compound	symmetry	case	functional	remark	result
Zr<sub>4</sub>InN<sub>3</sub>	P6<sub>3</sub>/mmc, #194	neutral native In interstitial, 48-atom cell	r2SCAN meta-GGA	-	density of states within about 0.4 eV of the Fermi level 0.314 states/eV per atom
FePt<sub>2</sub>Ni<sub>2</sub>	R3m, #160	(11-20) surface, 9.3 Å film	r2SCAN meta-GGA	-	mean distance to the nearest neighbour 2.497 Å; distance between the film's outermost nuclei 8.018 Å; shortest distance between two atoms 2.313 Å
Hf<sub>2</sub>Ni<sub>3</sub>CuAl<sub>2</sub>	P3m1, #156	neutral native Ni interstitial, 32-atom cell, from the pure elements	HSE06 hybrid DFT	doubtful: it includes the strain energy of another functional's geometry	defect formation energy 0.34 eV
Hf4CuP	P4/mcc	(101) surface, 8.1 Å film	DFT (PBEsol)	-	computed band gap 0.00 eV